Simulation summary

compound, symmetry, case, theory, remark, result
double perovskite Sr2CoTeO6, -, for T = 600 K, r2SCAN+U, -, median heat-carrier MFP 4.9 nm; median group velocity v_g of the heat carriers 2.7 km s⁻¹; median relaxation time of heat-carrying phonons 1.7 ps
CsPdCl3, Ibam, holes, r2SCAN + SOC, "The undoped crystal's own electrons and holes change the coefficient by 10 μV/K or more up to 10¹⁸ per cm³ at 900 K, and the second set's often at heavier doping and lower temperature too. Those values hang on the gap, and on giving electrons and holes the same relaxation time. r2SCAN usually makes a gap too narrow. HSE06 gives these bands a gap of 3.05 eV; The holes are so heavy that they may hop rather than move in bands, which the calculation assumes", Seebeck coefficient at 900 K and a carrier concentration of 1e+18 cm⁻³ 787 μV/K; Seebeck coefficient at 900 K and a carrier concentration of 1e+19 cm⁻³ 627 μV/K; Seebeck coefficient at 900 K and a carrier concentration of 1e+20 cm⁻³ 429 μV/K; Seebeck coefficient at 900 K and a carrier concentration of 1e+21 cm⁻³ 234 μV/K